First-principles data

Ca2PI (R-3m, No. 166), (11-20) in-plane biaxial strain of -2.4%
functional: PBEsol
orientationally averaged effective hole mass (harmonic average): 0.617 m_e
E_strained − E_unstrained: 8.436 meV per atom
average in-plane stress (tensile positive): -1.984 GPa

TiTaAl2 (P4/mmm)
functional: PBEsol
ΔHf: -0.32 eV atom⁻¹

ordered Mg0.5Zn0.5O (P-6m2, No. 187)
functional: PBEsol
orientationally averaged effective hole mass (harmonic average): 1.005 m_e
GH: 51.80 GPa
E_Hill: 138.8 GPa
C11: 195.9 GPa
C12: 138.0 GPa

TiW2 (I4/mmm)
functional: r²SCAN
electrical resistivity at 300 K: 14.9 μΩ cm

β-PdCu, ε_[110] = -1%, uniaxial
functional: PBEsol
remark: without LO-TO splitting
ω_max(Γ): 227 1/cm

K2PtBr4 (P4/mmm, No. 123), (001) in-plane biaxial strain of +1%
functional: PBEsol
average electron effective mass: 0.70 m_e

TiMoN2 (P-6m2, No. 187)
functional: PET-OMat-S (machine-learned potential)
ΔHf: -1.09 eV atom⁻¹

ordered Rb0.75K0.25Br (Pm-3m, No. 221)
functional: PET-OMAD-S (machine-learned potential)
mean atomic volume: 39.0 Å³/atom

VNbCB (R3m, No. 160), at the lattice parameters of VNbCN
functional: PBEsol
ab-plane ρ × λ: 11.04 10⁻¹⁶ Ω m²
ρ0 × λ (∥ c): 9.843 10⁻¹⁶ Ω m²

BaMg2Sb2 (P-3m1), on the lattice of BaMg2Bi2
functional: LDA
calculated minimum direct energy gap: 1.413 eV

NaCl-type CaS, 2 GPa
functional: r²SCAN
calculated VBM–CBM gap: 2.77 eV
measured: CaS (Fm-3m) at ambient pressure: band gap = 4.41 eV

InAlPAs (P3m1, No. 156), (0001) in-plane biaxial strain of +1.5%
functional: PET-MAD-S 1.6+D3(BJ) (machine-learned potential)
E_strained − E_unstrained: 5.053 meV per atom
average in-plane stress (tensile positive): 2.212 GPa

Pt2GeSi (P4mm)
functional: r²SCAN
ab-plane electron-phonon resistivity at 300 K: 11.80 μΩ cm
ρph(300 K) along c: 10.08 μΩ cm
electron-phonon interaction constant lambda: 0.197
mean free path of electrons at 300 K: 20.39 nm

kotulskite (PdTe) (P63/mmc), at 1 GPa
functional: rev-vdW-DF2
remark: without LO-TO splitting
ω_max(Γ): 170 1/cm

ordered Hg0.5Zn0.5Te (P3m1, No. 156)
functional: PBEsol
mean atomic volume: 31.2 Å³/atom

AlB2-type NbB2, ε_[0001] = -0.5%, uniaxial
functional: PBEsol
calculated VBM–CBM gap: 0.00 eV
measured: unstrained NbB2 (AlB2 type, P6/mmm): band gap = 0 eV (a metal, no gap)